{"compound": "Ge2NBr", "space_group": "Pmn2_1", "system": "2D slab, 1 layer", "method": "rVV10", "ionization energy [eV]": 5.7}
{"compound": "ZrNi4As2(0 0 1) surface", "space_group": "P4_2/mnm", "system": "5.6 Å film", "method": "DFT-LDA", "remark": "doubtful: it includes the strain energy of another functional's geometry", "surface energy [J/m2]": 2.1}
{"compound": "ordered PbS0.6Se0.2Te0.2(11-20) surface", "space_group": "R3m", "system": "8.6 Å film", "method": "DFT-LDA", "remark": "doubtful: it includes the strain energy of another functional's geometry", "surface energy [J/m2]": 0.4}
{"compound": "Ga4Al3As7", "space_group": "R3m", "system": "neutral As vacancy (site 6 of 7), 56-atom cell", "method": "r2SCAN meta-GGA", "mean outward shift of the defect site's first shell of neighbours [Å]": -0.206, "largest shift of a host atom [Å]": 0.455}
{"compound": "SbAsP2", "space_group": "P1", "system": "2D slab, 1 layer", "method": "SevenNet-l3i5+D3(BJ) (machine-learned potential)", "energy of formation [eV/atom]": 0.2}
{"compound": "cobalt monoaluminide", "system": "slab cut parallel to the (110) plane, about 10 Å thick", "method": "DFT (PBEsol)", "lattice constant a [Å]": 2.830, "lattice constant b [Å]": 4.002, "mean distance to the nearest neighbour [Å]": 2.417, "height between the outermost atoms [Å]": 8.184}
{"compound": "HfTi2N2O(1 1 0) surface", "space_group": "I4mm", "system": "8.6 Å film", "method": "SevenNet-0 (machine-learned potential)", "surface energy [J/m2]": 1.2}
{"compound": "K4HgAsP", "space_group": "R3m", "method": "WC", "hole mass (harmonic mean over directions) [m_e]": 2.038}
{"compound": "barium zirconium oxide", "space_group": "I4/mcm", "system": "point defect Sc_Zr, 1 in 6", "method": "HSE06 hybrid DFT", "remark": "doubtful", "net spin moment of the cell [μB]": 1}
{"compound": "perovskite barium zirconium trisulfide(0 0 1) surface", "system": "7.0 Å film", "method": "MACE-MPA-0 (machine-learned potential)", "surface energy [J/m2]": 0.4}
{"compound": "ordered Mo0.5W0.5O3", "space_group": "P4mm", "system": "point defect P_O (next to 1 W), under +1.5% of biaxial strain in the (001) plane, 4.17% P", "method": "HSE06 hybrid DFT", "remark": "doubtful: the moment doesn't fit the electron count, so bands are partly filled on this k-mesh", "computed widest gap near the Fermi level [eV]": 0.382, "computed gap between filled and empty levels [eV]": 0.000, "net spin moment of the cell [μB]": 1.5, "largest spin moment on one atom [μB]": 0.750}
{"compound": "SiGe3S8", "space_group": "C2", "system": "neutral S vacancy (site 1 of 4), 24-atom cell", "method": "DFT (PBE)", "mean outward shift of the defect site's first shell of neighbours [Å]": -0.350, "largest shift of a host atom [Å]": 0.575}
{"compound": "NbSi2C3", "space_group": "P3m1", "system": "Y substituting for Nb, 11.1% Y", "method": "DFT (PBE)", "density of states within about 0.4 eV of the Fermi level [states/eV per atom]": 0.301}
{"compound": "MgZnO2", "space_group": "P-6m2", "system": "(11-20) surface, 7.0 Å film", "method": "DFT-LDA", "electron affinity [eV]": 3.9}
{"compound": "In6SbAs2P3", "space_group": "P31m", "method": "DFT-LDA", "computed gap between filled and empty levels [eV]": 0.000}
{"compound": "WAlBi", "space_group": "I4mm", "system": "point defect Bi_W^×, 27-atom cell", "method": "AM05", "density of states within about 0.4 eV of the Fermi level [states/eV per atom]": 0.388}